{"compound": "PuBaNa₂Cl₈", "space_group": "P2/m, no. 10", "method": "r²SCAN+U", "band centre from the valence band top (filled shells, Cl 3p) [eV]": -1.92}